the (11-20) hexagonal WN2 surface in P-6m2 (film thickness 4.3 Å) was studied in HSEsol, where its E_vac − EF equals 3.9 eV.

Fe2MoNi2 in C2/m was studied in EAM (force field), where its average volume per atom equals 13 Å³/atom.